Simulation summary

Calculations on a Zn atom (bonded to 4 O at 1.91 to 2.10 Å; 2.7 Å from the defect's centre; 0.4 Å into the amorphous InGaZnO4 from the interface) at an O vacancy with added 2 H (charge +4; 0.8 Å into the amorphous SiO2 from the interface) in a stack of SiO2 on InGaZnO4 (both amorphous) with HSE06 ΔSCF (remark: atoms' shifts narrowly missed their lab check; one small model of the interface; includes a wider rearrangement of the stack; the passivant doesn't stay bonded at the defect) yield a Zn 2p XPS peak shift toward higher binding energy from the average position inside the amorphous InGaZnO4 before the defect is introduced of 1.26 eV.

With r2SCAN-D4//ωB97X-D3(BJ), we obtain for gaseous FeOF2⁻ (sextet, anion of: difluorooxoiron) (remark: the quartet is spin-contaminated, so the true gap may differ much) an E_el(quartet) − E_el(sextet) of 0.37 eV.

With r²SCAN, we obtain for an O atom (bonded to 1 Ga and 2 Zn; 2.53 Å from the defect) at an O vacancy holding one H (charge -1; as H on metal; the missing O was bonded to 2 In and 1 Zn; nearest metals In at 1.7 Å, In at 2.1 Å, Zn at 2.1 Å, In at 3.4 Å and In at 3.5 Å) in amorphous mixed oxide of indium, gallium and zinc in the atomic proportions 4:2:3 (remark: not checked against measurements; a learned potential made the glass; metals trap two of the electrons, and in HSE06 such forms are almost never as stable as charge +1; without the cell's charged background, about 0.2 eV higher per unit of positive charge; with the core hole its sign may differ) an initial-state O 1s binding energy relative to the average for oxygen in the defect-free film of -0.71 eV and an initial-state O 1s core-level binding energy shift relative to the same atom in the defect-free structure of -0.20 eV.

With ωB97M-V//ωB97X-D3(BJ), we obtain for the gas-phase dissociation Mo(PhEt)(CO)3⁺ → Mo(CO)3 + PhEt⁺ (PhEt: ethylbenzene) (remark: not checked against measurements) a reaction energy for dissociation at 0 K of 4.54 eV.